Experiment gives CrNaSe2 (R-3m) a = 3.71, c = 20.29 Å (NaHF2 type, hexagonal axes). When CrNaSe2 [R-3m] is calculated with GGA-PBE, the lattice parameter a is 3.775 Å, the lattice parameter c is 20.46 Å, the ρ_calc is 4.594 g/cc and the mean distance to the closest neighbouring atom is 2.675 Å.

When Cs2SnPbCl6 [P4/mmm] (-2% biaxial strain in the (001) plane) is calculated with GGA-PBEsol, the lattice strain Δd/d_0 of the (001) planes is 0.620 %.

We ran PET-OMat-S (machine-learned potential) on a sheet of MgZnCl4 and found that its E_f is -1.66 eV/atom.

We ran GGA-PBE on AgBiClSb [R3m] (under 1 GPa pressure) and found that its atomic volume is 33.6 Å³/atom.

When CoMnNiPd [Pmm2] (+2.25% biaxial strain parallel to (100), zero out-of-plane strain) is calculated with GGA-PBEsol, the density of states within about 0.2 eV of the Fermi energy is 0.784 states/eV per atom, the avg. Fermi velocity v_F is 2.954 10⁵ m/s, the spin polarization P close to the Fermi level is -47.31 %, the maximum spin magnetic moment on a single atom is 3.342 μ_B, the strain energy E_s is 16.50 meV/atom and the mean in-plane stress σ_∥ (positive = tensile) is 9.121 GPa.

When Mg5S2Se2Te [Imm2] is calculated with GGA-PBEsol, the ρ_calc is 3.030 g/cc, the mean distance to the closest neighbouring atom is 2.516 Å, the lattice parameter a is 4.186 Å, the cell parameter along the b axis is 21.16 Å, the lattice parameter c is 5.832 Å and the mean distance d_avg of the 4 nearest atoms from the Mg site is 2.566 Å.

We ran WC on rock-salt CTa (remark: without LO-TO splitting) and found that its ω_max(Γ) is 558 1/cm.

When GaIn2P2Sb [P3m1] is calculated with LAK (remark: doubtful: it includes the strain energy of another functional's geometry), the E_f is -0.34 eV/atom.